Within r2SCAN meta-GGA, MoNiPt$_{6}$ [C2/m, No. 12] is found to have an elastic tensor component C$_{44}$ of 139 GPa, an elastic tensor component C$_{55}$ of 70.7 GPa, an elastic tensor component C$_{66}$ of 129 GPa, an elastic tensor component C$_{15}$ of -7.9 GPa, an elastic tensor component C$_{25}$ of -8.1 GPa and an elastic tensor component C$_{35}$ of 17.1 GPa. Within r2SCAN meta-GGA, LaNiC$_{2}$ (lanthanum nickel dicarbide) [Cc, No. 9] is found to have an elastic tensor component C$_{44}$ of 72.2 GPa, an elastic tensor component C$_{55}$ of 71.1 GPa, an elastic tensor component C$_{66}$ of 60.1 GPa, an elastic tensor component C$_{15}$ of -0.5 GPa, an elastic tensor component C$_{25}$ of 12.1 GPa and an elastic tensor component C$_{35}$ of 7.1 GPa. Within r2SCAN meta-GGA, Ti$_{5}$TaSb$_{2}$ [P$\bar{4}$m2, No. 115] is found to have an elastic tensor component C$_{11}$ of 251 GPa, an elastic tensor component C$_{12}$ of 63.5 GPa, an elastic tensor component C$_{13}$ of 70.5 GPa, an elastic tensor component C$_{33}$ of 266 GPa, an elastic tensor component C$_{44}$ of 45.9 GPa and an elastic tensor component C$_{66}$ of 47.3 GPa. Sc$_{4}$CoNi$_{2}$Cu [R$\bar{3}$m, No. 166] was studied in r2SCAN meta-GGA, where its elastic tensor component C$_{11}$ equals 177 GPa, its elastic tensor component C$_{12}$ equals 68.8 GPa, its elastic tensor component C$_{13}$ equals 67.9 GPa, its elastic tensor component C$_{33}$ equals 177 GPa, its elastic tensor component C$_{44}$ equals 54.5 GPa and its elastic tensor component C$_{14}$ equals -0.9 GPa. Ca$_{3}$AlP$_{3}$ [Cmce, No. 64] was studied in r2SCAN meta-GGA, where its elastic tensor component C$_{44}$ equals 38.1 GPa, its elastic tensor component C$_{55}$ equals 33.7 GPa and its elastic tensor component C$_{66}$ equals 31.9 GPa. SrSnSe3 [Pnma] was studied in r2SCAN+rVV10, where its elastic tensor component C$_{44}$ equals 30.8 GPa, its elastic tensor component C$_{55}$ equals 26.2 GPa and its elastic tensor component C$_{66}$ equals 35.3 GPa. CaNi6Si4 [P-6m2] was studied in r2SCAN meta-GGA, where its elastic tensor component C$_{11}$ equals 261 GPa, its elastic tensor component C$_{12}$ equals 131 GPa, its elastic tensor component C$_{13}$ equals 127 GPa, its elastic tensor component C$_{33}$ equals 254 GPa and its elastic tensor component C$_{44}$ equals 84.3 GPa. MnNiAs$_{4}$ [P2/m, No. 10] was studied in r2SCAN meta-GGA, where its elastic tensor component C$_{46}$ equals -6.8 GPa. Within r2SCAN meta-GGA, SnWO4 [P213] is found to have an elastic tensor component C$_{11}$ of 42.6 GPa, an elastic tensor component C$_{12}$ of 7.7 GPa and an elastic tensor component C$_{44}$ of 17.1 GPa. Ca3Ir2Zn9 [Immm] was studied in r2SCAN meta-GGA, where its elastic tensor component C$_{44}$ equals 21.2 GPa, its elastic tensor component C$_{55}$ equals 47.4 GPa and its elastic tensor component C$_{66}$ equals 46.9 GPa. TbMnO3 [Pnma] was studied in r2SCAN+U, where its elastic tensor component C$_{11}$ equals 226 GPa, its elastic tensor component C$_{12}$ equals 152 GPa, its elastic tensor component C$_{13}$ equals 111 GPa, its elastic tensor component C$_{22}$ equals 301 GPa, its elastic tensor component C$_{23}$ equals 130 GPa and its elastic tensor component C$_{33}$ equals 272 GPa. Within r2SCAN+U, CoSnF4 [P-1] is found to have an elastic tensor component C$_{24}$ of 6.8 GPa, an elastic tensor component C$_{25}$ of 8.3 GPa, an elastic tensor component C$_{26}$ of 6.0 GPa, an elastic tensor component C$_{34}$ of 2.6 GPa, an elastic tensor component C$_{35}$ of 14.5 GPa and an elastic tensor component C$_{36}$ of 1.9 GPa. Within r2SCAN+rVV10, Pb2PdBr6 [P21/c] is found to have an elastic tensor component C$_{46}$ of 2.6 GPa. CaAg$_{2}$GaF$_{8}$ [P2/m, No. 10] was studied in r2SCAN meta-GGA, where its elastic tensor component C$_{11}$ equals 24.9 GPa, its elastic tensor component C$_{12}$ equals 22.3 GPa, its elastic tensor component C$_{13}$ equals 24.0 GPa, its elastic tensor component C$_{22}$ equals 131 GPa, its elastic tensor component C$_{23}$ equals 26.8 GPa and its elastic tensor component C$_{33}$ equals 47.7 GPa. Within r2SCAN meta-GGA, Zr2Au6In [C2/m] is found to have an elastic tensor component C$_{11}$ of 238 GPa, an elastic tensor component C$_{12}$ of 95.2 GPa, an elastic tensor component C$_{13}$ of 119 GPa, an elastic tensor component C$_{22}$ of 209 GPa, an elastic tensor component C$_{23}$ of 92.4 GPa and an elastic tensor component C$_{33}$ of 242 GPa. half-Heusler TiCoAs was studied in r2SCAN meta-GGA, where its elastic tensor component C$_{11}$ equals 306 GPa, its elastic tensor component C$_{12}$ equals 113 GPa and its elastic tensor component C$_{44}$ equals 103 GPa.